Calculated properties

At the PBE+D3(BJ) level, epsilon-indium(II) selenide (space group P-6m2) shows a mean atomic volume of 29 Å3/atom.